* amorphous SiO2 with 4.1 OH per nm², C atom (in C7H9O2Si; bonded to H and 2 C; one of 5 alike) of the adsorbed product of the step O-SiPh(OMe)2* + H2O → O-SiPh(OH)(OMe)* + MeOH (earlier: SiPh(OMe)3 binds at O-H and loses OMe as MeOH), coverage 0.69 per nm²: PBEsol ΔSCF on r2SCAN+rVV10 geometries (remark: its lab check passed, but had no case like this; one small patch, and a learned potential made the glass; the surface is metastable, as it has a lower form; the product may have lower forms) C 1s BE (vs. E_vac of the adsorbate-free surface, one-point calibration to experiment) 289.80 eV
* (111) surface of iridium with 25% of its fcc hollows occupied by oxygen in a 2×2 superstructure, C atom (bonded to O and Co, and to Ir of the surface) of intact adsorbed CoCp(CO)2, adsorbed at a surface density of 0.98 × 10¹⁴ per cm²: r2SCAN ΔSCF on r2SCAN+rVV10 geometries (remark: its lab check passed, but had no case like this; partly dissociated, with a bond stretched by over 18%; at best metastable, as a reacted form is lower; a bond of the surface opens) C 1s core-level binding energy relative to E_F (calibrated against one experimental peak) 285.68 eV
* amorphous HfO2 with a surface OH density of 6.7 nm⁻², C atom (bonded to 2 H, O and C) of intact adsorbed EtOH, adsorbed at a surface density of 0.84 × 10¹⁴ per cm²: PBEsol ΔSCF on r2SCAN+rVV10 geometries (remark: its lab check passed, but had no case like this; one small patch, and a learned potential made the glass) C 1s BE (vs. E_vac of the adsorbate-free surface, one-point calibration to experiment) 291.29 eV
* Ru(0001), with a quarter layer of O in hcp hollows (2×2), C atom (bonded to H, N and 2 C; one of 2 alike) of intact adsorbed SiH3(NiPr2), coverage 0.99 per nm²: r2SCAN ΔSCF on r2SCAN+rVV10 geometries (remark: its lab check passed, but had no case like this; at best metastable, as a reacted form is lower; the hole is probably overscreened in this small cell) C 1s core-level binding energy relative to E_F (calibrated against one experimental peak) 285.71 eV
* Si(100)-(2×1) with two H atoms per dimer, one at each end, C atom (in C5H9O2; bonded to 3 H and C; one of 2 alike) of reacted acetylacetone (enol) (turned into C5H9O2 (with H from the slab, on Si)), adsorbed at a surface density of 0.85 × 10¹⁴ per cm²: PBEsol ΔSCF on r2SCAN+rVV10 geometries (remark: other products may be lower) C 1s BE (vs. E_vac of the adsorbate-free surface, one-point calibration to experiment) 289.21 eV
* uncovered (110) face of molybdenum, C atom (in C2H5S; bonded to 2 H, C and S) of the adsorbed product of the step EtSH → SEt* + H* (EtSH dissociates at a bond to H), adsorbed at a surface density of 0.89 × 10¹⁴ per cm²: PBEsol ΔSCF on r2SCAN+rVV10 geometries (remark: its lab check passed, but had no case like this; the product may have lower forms) C 1s core-level binding energy relative to E_F (calibrated against one experimental peak) 284.97 eV
* bare α-Al2O3(0001), C atom (in C2H7Si; bonded to 3 H and Si; one of 2 alike) of reacted SiHMe3 (split into C2H7Si (on Al and O) and CH3 (on Al)), coverage 0.73 per nm²: PBEsol ΔSCF on r2SCAN+rVV10 geometries (remark: its lab check passed, but had no case like this; other products may be lower) C 1s BE (vs. E_vac of the adsorbate-free surface, one-point calibration to experiment) 289.37 eV
* amorphous InGaZnO4 with a surface OH density of 6.9 nm⁻², C atom (in CH4AlO; bonded to 3 H and Al) of the adsorbed product of the step O-AlMe2* + H2O → O-AlMe(OH)* + CH4 (earlier: AlMe3 monomer binds at O-H and loses Me as CH4), adsorbed at a surface density of 0.86 × 10¹⁴ per cm²: HSE06 ΔSCF on r2SCAN+rVV10 geometries (remark: its lab check passed, but had no case like this; one small patch, and a learned potential made the glass; the surface is metastable, as it has a lower form; the product may have lower forms) C 1s BE (vs. E_vac of the adsorbate-free surface, one-point calibration to experiment) 287.86 eV